We ran PBEsol on TiMoCo3Al3 (R-3m) and found that its N(E) within ~0.2 eV of EF is 0.745 states/eV per atom, its spin polarisation near the Fermi level is 18.33 % and its maximum local spin moment is 0.369 μ_B.

We ran PBEsol on rhombohedral Fe2S3O12 ((0001) biaxial strain, ε = +2%) and found that its perpendicular strain ε⊥ along the (0001) normal is -1.857 %.

We ran MACE-MPA-0 (machine-learned potential) on ScCu2InO4 (P-3m1) (+1.5% biaxial strain in the (0001) plane) and found that its total energy per atom referenced to zero strain is 3.670 meV per atom and its ⟨σ∥⟩ (tension positive) is 2.771 GPa.

We ran PW91 on Cd1 Mg1 S5 Zn3 (R3m) and found that its V/N is 22.2 Å^3/atom.

When Ge1 Hf1 O8 Ti2 (Imm2) is calculated with PBEsol, the calculated band gap Eg is 1.39 eV.

When Si2 Ta1 (Fddd) is calculated with PBEsol, the electronic density of states at the Fermi level N(EF) is 0.311 states/eV per atom.

When γ-InSe (R3m) is calculated with GW (G0W0 from PBE), the calculated minimum vertical band gap is 0.912 eV. In experiments on InSe (R3m), the smallest direct gap is 1.35 eV (rhombohedral).

We ran HSE06@PBE on Li1 Na5 S6 (Amm2) and found that its calculated minimum vertical band gap is 2.712 eV.

When rutile WO2 ((001) biaxial strain, ε = +1.5%) is calculated with LDA, the N(E) within ~0.2 eV of EF is 0.238 states/eV per atom, the total energy per atom referenced to zero strain is 10.54 meV per atom and the ⟨σ∥⟩ (tension positive) is 10.54 GPa.

We ran PBEsol on Au3 Bi1 In1 (P2/m) ((001) biaxial strain, ε = -1%) (remark: doubtful: the k-mesh, or the interpolation on it, may be too coarse) and found that its N(E) within ~0.2 eV of EF is 0.328 states/eV per atom.

We ran BLYP on Co3 Fe1 Ni3 Pt1 (P-4m2) and found that its N(E) within ~0.2 eV of EF is 1.097 states/eV per atom, its spin polarisation near the Fermi level is -72.64 % and its maximum local spin moment is 2.822 μ_B.

We ran RPBE on Mo1 Nb1 S4 (P-6m2) (biaxially strained by +2.4% in the (0001) plane, cell otherwise fixed) and found that its calculated band gap Eg is 0.00 eV.